DFT results

Within HSE06, the (010) surface of LiC2HO2 (space group P-1) (9.4 Å film) is found to have a calculated VBM–CBM gap of 4.7 eV.

Sb substituting for Te in InGaSTe (space group P-6m2) (1 in 8) was studied in PBEsol+D3(BJ) (remark: doubtful: the moment doesn't fit the electron count, so bands are partly filled on this k-mesh), where its calculated energy gap between occupied and unoccupied states equals 0.000 eV.

Co_Ni in ScNi4Ga (space group F-43m, no. 216) (1/16 substitution) was studied in r2SCAN, where its substitution energy E_sub equals 0.6 eV.

Within vdW-DF-cx, Na2Cu2ZrS4(001) surface (space group C2/m, no. 12) (19.5 Å thick film) (remark: doubtful: it includes the strain energy of another functional's geometry) is found to have a surface energy of 0.4 J m-2.

ordered In0.25Al0.75P (space group Cm, no. 8) was studied in r2SCAN, where its cell volume per atom equals 22 Å3/atom.

ordered Cs0.2Rb0.8I (space group Immm, no. 71) was studied in optB88-vdW, where its calculated VBM–CBM gap equals 3.7 eV.

The (11-20) surface of Y3Sc2 (space group R-3m) (5.1 Å film) was studied in PBEsol, where its surface energy equals 1.2 J m-2.

Within rev-vdW-DF2, Pd4Ge(100) surface (space group Cmmm, no. 65) (6.0 Å thick film) (remark: doubtful: it includes the strain energy of another functional's geometry) is found to have a surface energy of 1.5 J m-2.

Within r2SCAN, the (110) surface of Ni3CuAl2 (space group P4/mmm) (6.1 Å film) is found to have an average nearest-neighbor distance of 2.396 Å, a film thickness measured between the outermost atomic centers of 4.285 Å and a shortest interatomic contact of 2.338 Å.

Within PET-OMAD-S (machine-learned potential), TlHClBr (space group Cm) is found to have an E_form of -0.7 eV per atom.

Within r²SCAN+SOC, CuIn3 (space group P21/m, no. 11) is found to have a calculated VBM–CBM gap of 0.0 eV.

CdVO3(100) surface (space group Pnma, no. 62) (7.1 Å thick film) was studied in HSE06, where its EA equals 2.6 eV.